Calculations on an ordered monolayer of the phosphonic acid C10H6F17O3P (R-PO(OH)2 → RPO3H* + ½ H2, R = 1H,1H,2H,2H-perfluorodecyl) on pristine (111) facet of Rh (coverage 2.3 molecules nm⁻², 1 per surface cell) with rev-vdW-DF2 (remark: this kind of calculation missed its lab check; such changes were mostly too negative) yield a work function change upon coating of -0.52 eV. With r2SCAN+rVV10 on rev-vdW-DF2 geometries, we obtain for an ordered monolayer of the phosphonic acid C10H6F17O3P (R-PO(OH)2 → RPO3H* + ½ H2, R = 1H,1H,2H,2H-perfluorodecyl) on bare WC(0001), ending in W (2.73 molecules per nm², 1 per cell) (remark: this kind of calculation missed its lab check; such changes were mostly too negative) a work function change upon coating of -0.78 eV. Calculations on an ordered monolayer of the sulfonic acid C6H6O3S (R-SO3H → RSO3* + H*, R = phenyl, H* on a surface anion) on uncoated rutile-phase SnO2(110) (coverage 2.33 molecules nm⁻², 1 per surface cell) with r2SCAN+rVV10 on rev-vdW-DF2 geometries (remark: this kind of calculation missed its lab check; sensitive to the slab's thickness; such changes were mostly too negative) yield a work function change upon coating (vacuum level shift, no band bending) of -1.46 eV. Calculations on an ordered monolayer of the carboxylic acid C7H6O2 (R-COOH → RCOO* + H*, R = phenyl, H* on a surface anion) on clean RuO2(110) surface (coverage 2.55 molecules nm⁻², 1 per surface cell) with r2SCAN+rVV10 on rev-vdW-DF2 geometries (remark: this kind of calculation missed its lab check; r2SCAN+rVV10's magnetism here may be an artefact; such changes were mostly too negative; without spin, though the layer may be magnetic) yield a work function change upon coating of -1.32 eV. With BEEF-vdW on rev-vdW-DF2 geometries, we obtain for an ordered monolayer of the thiol C10H5F17S (R-SH → RS* + H*, R = 1H,1H,2H,2H-perfluorodecyl, H* on a surface anion) on uncoated rutile-phase GeO2(110) (coverage 2.8 molecules nm⁻², 1 per surface cell) (remark: this kind of calculation missed its lab check; sensitive to the slab's thickness; such changes were mostly too negative) a work function change upon coating (vacuum level shift, no band bending) of -0.69 eV. Calculations on an ordered monolayer of the carboxylic acid C5H10O2 (R-COOH → RCOO* + ½ H2, R = butyl) on bare (0001) surface of θ-TaN ending in an Ta layer (coverage 4.48 molecules nm⁻², 1 per surface cell) with optB88-vdW on rev-vdW-DF2 geometries (remark: this kind of calculation missed its lab check; such changes were mostly too negative; noisy by about 0.05 eV; a carboxylate has bent over, and binds through its carbon too) yield a work function change upon coating of -2.32 eV. Calculations on an ordered monolayer of the alcohol C4H10O (R-OH → RO* + H*, R = butyl, H* on a surface anion) on adsorbate-free hexagonal-phase La2O3(0001) (coverage 4.99 molecules nm⁻², 2 per surface cell) with rev-vdW-DF2 (remark: this kind of calculation missed its lab check; such changes were mostly too negative; includes a rearrangement of the surface) yield a work function change upon coating (vacuum level shift, no band bending) of -0.90 eV. With rev-vdW-DF2, we obtain for an ordered monolayer of the alkyne C14H26 (R-C≡CH → RCC* + ½ H2, R = dodecyl) on pristine (111) facet of Al (coverage 4.84 molecules nm⁻², 1 per surface cell) (remark: this kind of calculation missed its lab check; such changes were mostly too negative; a thicker slab binds a little more weakly) a work function change upon coating of -1.45 eV. Calculations on an ordered monolayer of the phosphonic acid C12H24F3O3P (R-PO(OH)2 → RPO3H* + ½ H2, R = 12,12,12-trifluorododecyl) on clean RuAl(110) surface (coverage 3.99 molecules nm⁻², 1 per surface cell) with rev-vdW-DF2 (remark: this kind of calculation missed its lab check; r2SCAN+rVV10's magnetism here may be an artefact; such changes were mostly too negative) yield a work function change upon coating of -0.25 eV. With rev-vdW-DF2, we obtain for an ordered monolayer of the carboxylic acid C7H6O2 (R-COOH → RCOO* + ½ H2, R = phenyl) on clean NiAl(110) surface (coverage 3.46 molecules nm⁻², 2 per surface cell) (remark: this kind of calculation missed its lab check; such changes were mostly too negative) a work function change upon coating of -1.90 eV. With r2SCAN+rVV10 on rev-vdW-DF2 geometries, we obtain for an ordered monolayer of the thiol C12H23F3S (R-SH → RS* + H*, R = 12,12,12-trifluorododecyl, H* on a surface anion) on clean GaN(10-10) surface (coverage 2.43 molecules nm⁻², 2 per surface cell) (remark: this kind of calculation missed its lab check; such changes were mostly too negative) a work function change upon coating (vacuum level shift, no band bending) of -0.55 eV. Calculations on an ordered monolayer of the thiol C4H10S (R-SH → RS* + ½ H2, R = butyl) on bare Nb(110) (3.72 molecules per nm², 2 per cell) with optB88-vdW on rev-vdW-DF2 geometries (remark: this kind of calculation missed its lab check; such changes were mostly too negative; noisy by about 0.05 eV) yield a work function change upon coating of -1.88 eV. With optB88-vdW on rev-vdW-DF2 geometries, we obtain for an ordered monolayer of the alcohol C8H18O (R-OH → RO* + ½ H2, R = octyl) on clean TiN(100) surface (coverage 4.48 molecules nm⁻², 2 per surface cell) (remark: this kind of calculation missed its lab check; such changes were mostly too negative; noisy by about 0.05 eV) a work function change upon coating of 0.33 eV. Calculations on an ordered monolayer of the carboxylic acid C12H24O3 (R-COOH → RCOO* + ½ H2, R = 11-hydroxyundecyl) on pristine (110) facet of Ta (coverage 4.35 molecules nm⁻², 1 per surface cell) with BEEF-vdW on rev-vdW-DF2 geometries (remark: this kind of calculation missed its lab check; such changes were mostly too negative; a carboxylate has bent over, and binds through its carbon too) yield a work function change upon coating of -1.09 eV. Calculations on an ordered monolayer of the aminosilane C14H16F17NSi (O-H* + R-SiMe2(NMe2) → O-SiMe2R* + HNMe2, R = 1H,1H,2H,2H-perfluorodecyl) on hydroxylated wurtzite ZnO(0001), with 5.6 bridging OH per nm² (2.77 molecules per nm², 1 per cell) with r2SCAN+rVV10 on rev-vdW-DF2 geometries (remark: this kind of calculation missed its lab check; the polar slab has an unscreened field; such changes were mostly too negative) yield a work function change upon coating (vacuum level shift, no band bending) of 1.91 eV. Calculations on an ordered monolayer of the alcohol C12H26O (R-OH → RO* + ½ H2, R = dodecyl) on bare Ag(111) (4.63 molecules per nm², 1 per cell) with BEEF-vdW on rev-vdW-DF2 geometries (remark: this kind of calculation missed its lab check; such changes were mostly too negative) yield a work function change upon coating of -0.67 eV. Calculations on an ordered monolayer of the alcohol C4H10O (R-OH → RO* + H*, R = butyl, H* on a surface anion) on bare MgO(100) (4.55 molecules per nm², 2 per cell) with rev-vdW-DF2 (remark: this kind of calculation missed its lab check; such changes were mostly too negative; protons moved, so the layer isn't quite the equation's product) yield a work function change upon coating (vacuum level shift, no band bending) of 0.04 eV. With r2SCAN+rVV10 on rev-vdW-DF2 geometries, we obtain for an ordered monolayer of the silanetriol C6H7F9O3Si (O-H* + R-Si(OH)3 → O-Si(OH)2R* + H2O, R = 1H,1H,2H,2H-perfluorohexyl) on 4H-SiC(0001) slab whose top Si atoms each carry one OH (coverage 2.44 molecules nm⁻², 1 per surface cell) (remark: this kind of calculation missed its lab check; on the hexagonally stacked one of this polytype's two terraces; such changes were mostly too negative; the silanes aren't cross-linked; the uncoated slab has two close forms, which differ in work function) a work function change upon coating (vacuum level shift, no band bending) of 1.70 eV. Calculations on an ordered monolayer of the phosphonic acid C12H27O3P (R-PO(OH)2 → RPO3H* + ½ H2, R = dodecyl) on bare CoSi2(111), ending in a Si-Co-Si trilayer (3.28 molecules per nm², 2 per cell) with r2SCAN+rVV10 on rev-vdW-DF2 geometries (remark: this kind of calculation missed its lab check; such changes were mostly too negative) yield a work function change upon coating of -1.25 eV. With r2SCAN+rVV10 on rev-vdW-DF2 geometries, we obtain for an ordered monolayer of the alcohol C18H38O (R-OH → RO* + H*, R = octadecyl, H* on a surface anion) on bare rutile TiO2(110) (2.61 molecules per nm², 1 per cell) (remark: this kind of calculation missed its lab check; sensitive to the slab's thickness; such changes were mostly too negative) a work function change upon coating (vacuum level shift, no band bending) of -1.29 eV. Calculations on an ordered monolayer of the alkyne C8H6 (R-C≡CH → RCC* + ½ H2, R = phenyl) on pristine (0001) facet of Co (coverage 3.81 molecules nm⁻², 2 per surface cell) with optB88-vdW on rev-vdW-DF2 geometries (remark: this kind of calculation missed its lab check; such changes were mostly too negative; noisy by about 0.05 eV) yield a work function change upon coating of -1.13 eV. Calculations on an ordered monolayer of the phosphonic acid C10H6F17O3P (R-PO(OH)2 → RPO3H* + ½ H2, R = 1H,1H,2H,2H-perfluorodecyl) on bare Ti(0001) (2.25 molecules per nm², 1 per cell) with BEEF-vdW on rev-vdW-DF2 geometries (remark: this kind of calculation missed its lab check; r2SCAN+rVV10's magnetism here may be an artefact; such changes were mostly too negative; without spin, though the layer may be magnetic) yield a work function change upon coating of -0.73 eV. With BEEF-vdW on rev-vdW-DF2 geometries, we obtain for an ordered monolayer of the sulfonic acid C6H6O3S (R-SO3H → RSO3* + H*, R = phenyl, H* on a surface anion) on bare (1-102) surface of α-Al2O3 (coverage 2.74 molecules nm⁻², 2 per surface cell) (remark: this kind of calculation missed its lab check; such changes were mostly too negative) a work function change upon coating (vacuum level shift, no band bending) of -0.74 eV. Calculations on an ordered monolayer of the phosphonic acid C10H6F17O3P (R-PO(OH)2 → RPO3H* + H*, R = 1H,1H,2H,2H-perfluorodecyl, H* on a surface anion) on bare tetragonal SrTiO3(001), SrO-ended (coverage 3.3 molecules nm⁻², 1 per surface cell) with rev-vdW-DF2 (remark: this kind of calculation missed its lab check; such changes were mostly too negative; protons moved, so the layer isn't quite the equation's product; includes a rearrangement of the surface) yield a work function change upon coating (vacuum level shift, no band bending) of 3.02 eV.